Simulation summary

## HfPd8Al2 in Immm
TM results
electronic DOS in a window of about ±0.4 eV centered on the Fermi energy: 0.342 states/eV per atom

## Mg-Sc-Pd compound MgScPd6 in P4/mmm, No. 123, neutral Pd vacancy (V_{Pd}) (next to 8 Pd and 4 Sc), cell size N_atoms = 32
vdW-DF3-opt1 results
electronic DOS in a window of about ±0.4 eV centered on the Fermi energy: 0.785 states/eV per atom

## Pt-Al compound PtAl3 in Cmcm, No. 63, neutral Pt vacancy (V_{Pt}), cell size N_atoms = 32
LAK results
electronic DOS in a window of about ±0.4 eV centered on the Fermi energy: 0.265 states/eV per atom

## Ta-Zn-Al compound Ta2Zn3Al3 in Pmmm, No. 47, Ag-for-Zn substitution (Ag_{Zn}) (next to 4 Al, 4 Ta and 4 Zn), substituted fraction x = 1/12
DFT (PBEsol) results
electronic DOS in a window of about ±0.4 eV centered on the Fermi energy: 0.314 states/eV per atom

## HfCo6Ge4Si2 in P312, No. 149
DFT (PBEsol) results
remark: doubtful: the cells may differ in a second way, such as a distortion that only some of them made, so their differences needn't come from the stated change
electronic DOS in a window of about ±0.4 eV centered on the Fermi energy: 0.654 states/eV per atom

## Cr-Rh-Pt compound Cr6Rh5Pt in Immm, No. 71
DFT (PBEsol) results
remark: doubtful
electronic DOS in a window of about ±0.4 eV centered on the Fermi energy: 1.071 states/eV per atom
spin polarization near the Fermi level: 3.12 %

## YW4O12 in I4/mmm, neutral H interstitial, 34-atom cell
rMS-RPBEl results
remark: doubtful: a missing or small moment may come from starting with too little spin, or none
electronic DOS in a window of about ±0.4 eV centered on the Fermi energy: 0.254 states/eV per atom

## 1T-NbTe2 in P-3m1
optB88-vdW results
electronic DOS in a window of about ±0.4 eV centered on the Fermi energy: 0.621 states/eV per atom